{"formula": "NbCrN/β-Ga₂O₃(001) Schottky junction", "xc": "r²SCAN", "areal energy density of the interface [J/m^2]": -0.29}
{"formula": "Hf5Sn3 on Si(110)", "xc": "r²SCAN", "areal energy density of the interface [J/m^2]": 0.31}
{"formula": "PtSn₂/AlN(0001) Schottky junction", "xc": "r²SCAN", "areal energy density of the interface [J/m^2]": 1.87}
{"formula": "LaPd₃/β-Ga₂O₃(001) Schottky junction", "xc": "r²SCAN", "areal energy density of the interface [J/m^2]": -0.47}
{"formula": "Hf2Au on AlGaN2(10-10)", "xc": "r²SCAN", "areal energy density of the interface [J/m^2]": -0.44}
{"formula": "CoSi₂/InAlP₂(110) Schottky junction", "xc": "r²SCAN", "areal energy density of the interface [J/m^2]": 1.50}
{"formula": "Rh3Se8 on AlGaN2(000-1)", "xc": "r²SCAN", "areal energy density of the interface [J/m^2]": 1.95}
{"formula": "α-FeSi₂/CdZnTe₂(110) Schottky junction", "xc": "r²SCAN", "areal energy density of the interface [J/m^2]": 1.72}
{"formula": "Sc₅Sn₃/Ge(001) Schottky junction", "xc": "r²SCAN", "areal energy density of the interface [J/m^2]": -0.20}
{"formula": "Rh2Si on Si(111), with segregated N", "xc": "r²SCAN", "areal energy density of the interface [J/m^2]": -0.17}
{"formula": "HfRu/AlGaN₂(0001) Schottky junction", "xc": "r²SCAN", "areal energy density of the interface [J/m^2]": 1.63}
{"formula": "TiNi on Ga2AsSb(001)", "xc": "r²SCAN", "areal energy density of the interface [J/m^2]": 0.39}
{"formula": "ErAs/O-terminated diamond(111) Schottky junction", "xc": "r²SCAN", "areal energy density of the interface [J/m^2]": -5.22}
{"formula": "ZrRu₂/ZnO(000-1) Schottky junction", "xc": "r²SCAN", "areal energy density of the interface [J/m^2]": -2.33}
{"formula": "Cd/4H-SiC(000-1) Schottky junction", "xc": "r²SCAN", "areal energy density of the interface [J/m^2]": 1.63}
{"formula": "ZrB2 on 4H-SiC(0001)", "xc": "r²SCAN", "areal energy density of the interface [J/m^2]": 1.46}
{"formula": "TiPt₈/ZnTe(001) Schottky junction", "xc": "r²SCAN", "areal energy density of the interface [J/m^2]": 0.80}
{"formula": "Pd/AlN(10-10) Schottky junction", "xc": "r²SCAN", "areal energy density of the interface [J/m^2]": 2.14}
{"formula": "Nb₃Ga₂/H-terminated diamond(001) Schottky junction", "xc": "r²SCAN", "areal energy density of the interface [J/m^2]": 2.20}
{"formula": "Ta₂Ni/Ga₂AsSb(001) Schottky junction", "xc": "r²SCAN", "areal energy density of the interface [J/m^2]": 0.72}
{"formula": "PdSn/BAs(110) Schottky junction", "xc": "r²SCAN", "areal energy density of the interface [J/m^2]": 1.52}
{"formula": "VPt₃/SiGe(110) Schottky junction", "xc": "r²SCAN", "areal energy density of the interface [J/m^2]": -0.26}
{"formula": "Au₂Pb/AlN(0001) Schottky junction", "xc": "r²SCAN", "areal energy density of the interface [J/m^2]": 1.41}
{"formula": "PdSi/AlGaN₂(000-1) Schottky junction", "xc": "r²SCAN", "areal energy density of the interface [J/m^2]": 1.26}